When (001)-oriented polar orthorhombic HfO2 (space group Pca2_1) between short-circuited (110)-oriented tungsten electrodes (8 cation planes thick, bcc W strained to fit the film, abrupt single-domain model, polarization counted from cubic fluorite, with 1 O removed for each outermost cation at its top interface, polarized away from the top interface) is calculated with LDA on r²SCAN+rVV10 geometries (remark: not checked against measurements; includes any change in the interface's reconstruction), the formation energy of the O-deficient interface from the stoichiometric one, referenced to O2 at 0 K without correction is 4.71 eV per O removed. We ran RPBE on r²SCAN+rVV10 geometries on the short-circuited TiN(111)/Pca2_1-HfO2(001)/TiN(111) heterostructure with each electrode terminated by its Ti plane (8 cation planes thick, rock-salt TiN strained to fit the film, abrupt single-domain model, polarization counted from cubic fluorite, with 1 O removed for each outermost cation at its top interface, polarized away from the top interface) (remark: not checked against measurements; an energy is sensitive to spin; includes any change in the interface's reconstruction) and found that its formation energy of the O-deficient interface from the stoichiometric one, referenced to O2 at 0 K without correction is 4.76 eV per O removed.